* Ag3MgCa4 (space group P4/mmm, No. 123): r²SCAN ħω_p (intraband, unscreened) 5.74 eV, smallest principal Drude plasma energy ħω_p 5.61 eV, first (lowest) plasmon energy 9.95 eV, −ε′/ε″ (633 nm) 0.98, α_s (opaque sample) 29 %, light transmittance τ_v of a 10 nm layer 52 %
* Hf2NbCu (space group P4/mmm): r²SCAN ħω_p (intraband, unscreened) 5.40 eV, smallest principal Drude plasma energy ħω_p 4.35 eV, first (lowest) plasmon energy 18.77 eV, −ε′/ε″ (633 nm) 0.21, α_s (opaque sample) 37 %, light transmittance τ_v of a 10 nm layer 28 %
* Sn2BaSb2 (space group I4/mmm, No. 139): r²SCAN+rVV10 ħω_p (intraband, unscreened) 4.98 eV, smallest principal Drude plasma energy ħω_p 1.49 eV, first (lowest) plasmon energy 11.78 eV, α_s (opaque sample) 43 %, light transmittance τ_v of a 10 nm layer 21 %, bandwidth of hyperbolic dispersion 0.15 eV
* RhMg4Sc5 (space group P4/mmm, No. 123): r²SCAN ħω_p (intraband, unscreened) 3.66 eV, smallest principal Drude plasma energy ħω_p 3.51 eV, first (lowest) plasmon energy 11.88 eV, −ε′/ε″ (633 nm) 0.27, α_s (opaque sample) 42 %, light transmittance τ_v of a 10 nm layer 34 %